First-principles data

Within GW (G0W0 from PBE), rhombohedral GeSe is found to have a calculated band gap of 0.6 eV. As measured, GeSe (orthorhombic, Pnma) has a band gap of 1.16 eV.
HfZrSi2O8 in I-4m2 (+6.75% shear strain between [110] and [001]) was studied in PBE, where its calculated band gap equals 4.7 eV.
Al4PAs3 in P3m1 was studied in HSE06, where its calculated band gap equals 2.4 eV.
Al4PAs2Sb in Pm (+2.4% uniaxial strain along [001]) was studied in HSE06, where its calculated band gap equals 1.3 eV.
Within r2SCAN, SrZrNi4P4 in C2/m (at 3 GPa) is found to have a calculated band gap of 0.0 eV.
Li2TaSbO6 in R-3 was studied in PBE0@PBE, where its calculated band gap equals 5.7 eV.
Within GW (G0W0 from PBE), Pb2HfTiS6 in Amm2 is found to have a calculated band gap of 1.4 eV.
Within HSE06@PBE, WMo3O8 in P-6m2 is found to have a calculated band gap of 1.3 eV.
MgMnO2 in Cm was studied in PBE, where its calculated band gap equals 0.4 eV.
Within PW91, HfSnO4 in Cmmm (-2.25% biaxial strain in the (001) plane) is found to have a calculated band gap of 2.5 eV.
Ba2SbNbTe6 in P-3m1 (at 1 GPa) was studied in HSE06, where its calculated band gap equals 0.0 eV.
Within optB86b-vdW, PdNiGe2 in Pmn21 (-2.4% biaxial strain in the (010) plane) is found to have a calculated band gap of 0.0 eV.
InGa5Sc2N8 in P-42m was studied in PBE, where its calculated band gap equals 2.1 eV.
ZrSe2 in P-3m1 was studied in HSE06 (remark: doubtful: the step to a band edge, which was taken from another method's bands, may not hold here), where its calculated band gap equals 0.6 eV. As measured, it has a band gap of 1.1 eV (1T).
Within PBE, TiSTe in P-3m1 (on the lattice of MoSTe) is found to have a calculated band gap of 0.0 eV.
HfWTi2O8 in Imm2 (-1.6% uniaxial strain along [010]) was studied in PBEsol, where its calculated band gap equals 0.0 eV.